At the r2SCAN meta-GGA level, an O atom (bonded to 1 Ga and 3 Zn; 3.64 Å from the defect) at interstitial H (charge +1; as a hydroxyl; nearest metals Zn at 2.4 Å, Ga at 2.5 Å, Zn at 2.6 Å, Ga at 2.6 Å and Zn at 2.8 Å) in amorphous Ga-Zn oxide (Ga:Zn = 1:5) (remark: such values missed their lab check; a learned potential made the glass) shows a ¹⁷O quadrupolar coupling constant C_Q of 3.75 MHz and an asymmetry parameter η of the electric field gradient tensor of 0.32. According to LAK on r2SCAN geometries, an O atom (bonded to 2 In and 2 Zn; 3.38 Å from the defect) at an O vacancy holding two H (charge 0; as two H on metals; the missing O was bonded to 3 In and 1 Zn; nearest metals In at 2.0 Å, Zn at 2.1 Å, In at 2.2 Å, In at 2.3 Å and Zn at 3.6 Å) in amorphous phase of In-Ga-Zn-O with 2:1:2 cation stoichiometry (remark: such values missed their lab check; a learned potential made the glass; the sign means little, as η is near 1) has a ¹⁷O quadrupolar coupling constant C_Q of 2.16 MHz.